Computed values

compound, space group, system, method, result
ScOs2C, Immm, -, rev-vdW-DF2, magnetic moment 0.00 μB/atom
Tl2HgS4, I-42m, -, r2SCAN+rVV10, volume 26.0 Å³/atom
RbBiO3, R-3, -, r²SCAN, magnetic moment 0.00 μB/atom
YAlSi, Cmcm, spin-orbit: if heavy, r²SCAN, "phonon-limited resistivity at 300 K along the best direction in r2SCAN, with any correction for spin-orbit coupling 11.42 μΩ cm; ratio of the highest to the lowest resistivity by direction in r2SCAN, with any correction for spin-orbit coupling 2.61; phonon-limited resistivity at 77 K by Ziman's formula in r2SCAN, with any correction for spin-orbit coupling 1.64 μΩ cm; rise of the phonon-limited resistivity with temperature at 300 K in r2SCAN, with any correction for spin-orbit coupling 0.392 % per K; Drude lifetime of the electrons at 300 K in r2SCAN, with any correction for spin-orbit coupling 16.6 fs; plasma energy in r2SCAN, with any correction for spin-orbit coupling 4.33 eV"